Computed values

With r2SCAN, we obtain for double perovskite barium indium tantalate (remark: without LO-TO splitting) an ω$_{max}$(Γ) of 817 cm⁻¹. Calculations on K$_{3}$O$_{4}$Pt$_{2}$ (Cmcm, #63) with r2SCAN (remark: without LO-TO splitting) yield an ω$_{max}$(Γ) of 601 cm⁻¹. With r2SCAN, we obtain for potassium hexafluoropalladate(IV) (P$\bar{3}$m1, #164) (remark: without LO-TO splitting) an ω$_{max}$(Γ) of 591 cm⁻¹. With r²SCAN+rVV10, we obtain for CdCs$_{2}$O$_{2}$ (C2/m, #12) (remark: without LO-TO splitting) an ω$_{max}$(Γ) of 553 cm⁻¹. With r²SCAN+rVV10, we obtain for K2NaInP2 (Ibam) (remark: without LO-TO splitting) an ω$_{max}$(Γ) of 273 cm⁻¹. Calculations on scheelite-type sodium pertechnetate (I4$_{1}$/a, #88) with r2SCAN (remark: without LO-TO splitting) yield an ω$_{max}$(Γ) of 941 cm⁻¹. With r2SCAN, we obtain for stannite Cu$_{2}$HgSe$_{4}$Sn (remark: without LO-TO splitting) an ω$_{max}$(Γ) of 229 cm⁻¹. With r2SCAN, we obtain for monoclinic zinc diphosphide (remark: without LO-TO splitting) an ω$_{max}$(Γ) of 468 cm⁻¹. Calculations on FeS$_{5}$Th$_{2}$ (C2/c, #15) with r2SCAN (remark: without LO-TO splitting) yield an ω$_{max}$(Γ) of 335 cm⁻¹. With r²SCAN+U, we obtain for O$_{6}$Ti$_{2}$V (P4$_{2}$/mnm, #136) (remark: has imaginary modes; without LO-TO splitting) an ω$_{max}$(Γ) of 817 cm⁻¹. Calculations on Ag$_{2}$La (Imma, #74) with r2SCAN (remark: without LO-TO splitting) yield an ω$_{max}$(Γ) of 151 cm⁻¹. Calculations on At$_{2}$Ti (P$\bar{3}$m1, #164) with r²SCAN+rVV10 (remark: without LO-TO splitting) yield an ω$_{max}$(Γ) of 197 cm⁻¹. With r²SCAN+rVV10, we obtain for strontium bromide (Pnma, #62) (remark: without LO-TO splitting) an ω$_{max}$(Γ) of 159 cm⁻¹. With r2SCAN, we obtain for As$_{3}$Ca$_{2}$Mg$_{2}$ (C2/m, #12) (remark: without LO-TO splitting) an ω$_{max}$(Γ) of 337 cm⁻¹. With r²SCAN+U, we obtain for SnNbMoO6 (P42nm) (remark: without LO-TO splitting) an ω$_{max}$(Γ) of 786 cm⁻¹. With r²SCAN+rVV10, we obtain for La3NTe3 (C2/m) (remark: without LO-TO splitting) an ω$_{max}$(Γ) of 446 cm⁻¹. With r²SCAN+U, we obtain for CrInMgO$_{4}$ (P4$_{1}$22, #91) (remark: without LO-TO splitting) an ω$_{max}$(Γ) of 706 cm⁻¹. With r²SCAN+U, we obtain for Ga4V2O9 (P-3c1) (remark: without LO-TO splitting) an ω$_{max}$(Γ) of 706 cm⁻¹. With r²SCAN+rVV10, we obtain for MgSO$_{3}$·6H$_{2}$O (R3, #146) (remark: without LO-TO splitting) an ω$_{max}$(Γ) of 3489 cm⁻¹. Calculations on BMg (R$\bar{3}$m, #166) with r²SCAN+rVV10 (remark: without LO-TO splitting) yield an ω$_{max}$(Γ) of 636 cm⁻¹. With r²SCAN+rVV10, we obtain for hexagonal lanthanum bromide (P6$_{3}$/m, #176) (remark: without LO-TO splitting) an ω$_{max}$(Γ) of 161 cm⁻¹. With r2SCAN, we obtain for AgAlGeS4 (I-4) (remark: without LO-TO splitting) an ω$_{max}$(Γ) of 431 cm⁻¹. Calculations on BaSi2P2 (P42mc) with r2SCAN (remark: without LO-TO splitting) yield an ω$_{max}$(Γ) of 479 cm⁻¹. Calculations on CaF$_{6}$LiNi (P$\bar{3}$1c, #163) with r²SCAN+U (remark: without LO-TO splitting) yield an ω$_{max}$(Γ) of 581 cm⁻¹. Calculations on BaLa3Cr3TiO12 (Pmmm) with r²SCAN+U (remark: has imaginary modes; without LO-TO splitting) yield an ω$_{max}$(Γ) of 773 cm⁻¹. Calculations on LuSF (R-3m) with r2SCAN (remark: without LO-TO splitting) yield an ω$_{max}$(Γ) of 472 cm⁻¹. With r2SCAN, we obtain for Ir$_{5}$Sb$_{5}$Ta$_{4}$ (I$\bar{4}$, #82) (remark: without LO-TO splitting) an ω$_{max}$(Γ) of 220 cm⁻¹. With r2SCAN, we obtain for NiRuSb$_{2}$Ti$_{2}$ (I$\bar{4}$2d, #122) (remark: without LO-TO splitting) an ω$_{max}$(Γ) of 287 cm⁻¹. With r²SCAN+U, we obtain for MnPO4 (C2/c) (remark: without LO-TO splitting) an ω$_{max}$(Γ) of 1134 cm⁻¹. Calculations on HNaO$_{7}$P$_{2}$Zn (P$\bar{1}$, #2) with r2SCAN (remark: without LO-TO splitting) yield an ω$_{max}$(Γ) of 2202 cm⁻¹. With r²SCAN+rVV10, we obtain for chromium antimony trisulfide (Pnma, #62) (remark: without LO-TO splitting) an ω$_{max}$(Γ) of 360 cm⁻¹. Calculations on AlBO$_{4}$Pb (Pnma, #62) with r2SCAN (remark: without LO-TO splitting) yield an ω$_{max}$(Γ) of 1344 cm⁻¹.